DFT results

DFT-PBEsol run on CoNi3 (R-3m) (remark: without LO-TO splitting) finished: highest phonon wavenumber at q = 0 (without LO–TO splitting) = 310 cm^-1